DFT results

1. Hf2TiN3 (No. 139): DFT (r2SCAN) formation energy -1.9 eV per atom
2. HgMoO4 (No. 88): DFT (r2SCAN) formation energy -1.5 eV per atom
3. Fe2Pt3 (No. 43): DFT (r2SCAN) formation energy -0.2 eV per atom
4. Ge2Te3 (C2/m): r²SCAN+rVV10 formation energy 0.0 eV per atom
5. V2PdN (No. 194): DFT (r2SCAN) formation energy -0.8 eV per atom
6. TmMgGa (No. 189): DFT (r2SCAN) formation energy -0.6 eV per atom
7. KMgP (P4/nmm): r²SCAN+rVV10 formation energy -0.8 eV per atom
8. TaRu7 (No. 187): DFT (r2SCAN) formation energy -0.1 eV per atom
9. L21 Cu2MnSn: DFT (PBEsol) formation energy 0.1 eV per atom
10. SbSiTe3 (No. 148): r²SCAN+rVV10 formation energy -0.1 eV per atom
11. A-site-ordered perovskite YMn3Al4O12: r²SCAN+U formation energy -3.0 eV per atom
12. fluorcaphite (SrCa4(PO4)3F): DFT (r2SCAN) formation energy -3.3 eV per atom